Calculated properties

| crystal | symmetry | theory | bulk modulus [GPa] |
|---|---|---|---|
| In3Ga2As3Sb2 | Imm2, No. 44 | PET-MAD-S 1.6 (machine-learned potential) | 52 |
| KGeF3 | P2_1/m, No. 11 | GGA-PBEsol | 14 |
| Ti3RuZn2 | P4/mmm | GGA-PBEsol | 154 |
| Ca2AuO2Cl | R-3m, No. 166 | r²SCAN | 66 |
| FeCoNi5Pt | Immm, No. 71 | GGA-PBEsol | 235 |
| YPdAs2 | P4/nmm, No. 129 | GGA-PBEsol | 97 |
| KInCl3 | R-3, No. 148 | vdW-DF-C09 | 20 |
| MoIr2Rh4Ga | P4/mmm | HSE | 300 |